First-principles data

| Formula | Symmetry | Case | Theory | Remark | Energy of substitution [eV] |
|---|---|---|---|---|---|
| AgPd2Te4 | Fd-3m, no. 227 | Na-on-Ag substitution, 1 out of 8 | r2SCAN | doubtful | -0.8 |
| LuO8ScTa2 | P2, no. 3 | Mo-on-Ta substitution (site 2 of 2), 1 out of 4 | r2SCAN | - | 4.0 |
| NiAs-type aluminum arsenide | - | Cr-on-Al substitution, 1 out of 18 | LDA | doubtful: it includes the strain energy of another functional's geometry | 0.9 |
| MnGaGe | P4/nmm | Hf substituting for Mn, 1 in 8 | r2SCAN | - | -0.2 |
| Hf2S2Se4Ti | P-3m1, no. 164 | Nb-on-Hf substitution, 1 out of 8 | LDA | doubtful: it includes the strain energy of another functional's geometry | 1.5 |
| ordered La4As2.5P0.5 | I-4, no. 82 | K-on-La substitution (9-fold site), 1 out of 16 | MS0 | doubtful: it includes the strain energy of another functional's geometry | 1.3 |
| BaP2Rh2 | I4/mmm, no. 139 | Fe-on-Rh substitution, 1 out of 10 | PBEsol | - | 0.1 |
| Mg7RuY3 | P63/mmc, no. 194 | Ni-on-Ru substitution, 1 out of 4 | vdW-DF2 | - | 0.2 |
| Au2CrPd9 | P4/mmm, no. 123 | Zn-on-Au substitution, 1 out of 4 | MACE-MPA-0 (machine-learned potential) | not the ground state | -1.1 |
| Cs4O5At | I4 | N substituting for O (site 2 of 2), 1 in 15 | PBEsol | - | 4.4 |
| ordered Sr0.5Ca0.5LaIn2 | R-3m, no. 166 | Ag-on-In substitution (14-fold site), 1 out of 16 | HSE06 | - | 0.4 |
| ordered Hf0.5Zr1.5SnN | P3m1, no. 156 | Ti-on-Zr substitution (site 1 of 3), 1 out of 12 | HSE06 | - | 0.3 |
| B1 plutonium monosulfide | - | P-on-S substitution, 1 out of 16 | PBEsol | - | 1.2 |
| ordered Hf0.4Zr0.6Se1.4Te0.6 | P1, no. 1 | As-on-Se substitution (site 4 of 7), 1 out of 14 | rVV10 | - | 1.5 |
| ordered In0.5Ga0.5As0.5Sb0.5 | Pmn21, no. 31 | Pb-on-Ga substitution, 1 out of 8 | r2SCAN | - | 1.2 |
| AgMg5Rh | P4/mmm, no. 123 | Ru-on-Rh substitution, 1 out of 4 | optB86b-vdW | doubtful: it includes the strain energy of another functional's geometry | 1.4 |
| Cu3Au-type Ir3V | - | Co-on-Ir substitution, 1 out of 24 | PBEsol | - | 0.4 |
| AuC2Ti4Zn | P-6m2, no. 187 | N-on-C substitution, 1 out of 8 | r2SCAN | - | -2.1 |
| Al3Au2Hf2IrZr | Amm2, no. 38 | Na-on-Zr substitution, 1 out of 4 | HSE06 | - | 2.5 |
| Sr2CuO2Cl2 | I4/mmm | Te substituting for Cl, 1 in 10 | r2SCAN | - | 3.9 |
| Ag2Au9Pd | P4/mmm, no. 123 | Pt-on-Au substitution (site 3 of 4), 1 out of 36 | HSE06 | doubtful: it includes the strain energy of another functional's geometry | 0.0 |
| cubic Laves phase LaAl2 | Fd-3m | Ge substituting for Al, 1 in 16 | HSE06 | - | -0.2 |
| AlHf4P | I422, no. 97 | Zr-on-Hf substitution, 1 out of 16 | HSE06 | doubtful: it includes the strain energy of another functional's geometry | -0.1 |
| Rb2PtH6 | Fm-3m | Cs substituting for Rb, 1 in 16 | MS-B86bl | doubtful: it includes the strain energy of another functional's geometry | 0.0 |
| Co3Fe2Pt3 | Pmmm, no. 47 | Cu-on-Fe substitution, 1 out of 8 | r2SCAN | doubtful | 0.8 |
| Cu3In2Pd3 | Pmmm, no. 47 | Ag-on-Pd substitution (site 2 of 3), 1 out of 12 | HSE06 | - | 1.4 |
| L12 Co3Ta | - | Si-on-Co substitution, 1 out of 24 | HSE06 | doubtful: it includes the strain energy of another functional's geometry | -1.3 |
| Ir2Lu2O7 | Fd-3m, no. 227 | S-on-O substitution (next to 4 Lu), 1 out of 28 | GAM | - | 5.1 |
| IrO2 | P42/mnm | Sc substituting for Ir, 1 in 8 | HSE06 | doubtful: it includes the strain energy of another functional's geometry | -6.5 |
| BrLuS | Pmmn, no. 59 | As-on-S substitution, 1 out of 8 | rVV10 | - | 3.5 |
| CuPt7 | Fm-3m, no. 225 | Pb-on-Cu substitution, 1 out of 4 | r2SCAN | doubtful | 0.4 |
| In2BP3 | I-4m2 | Zn substituting for In, 1 in 10 | HSE06 | doubtful: it includes the strain energy of another functional's geometry | 0.1 |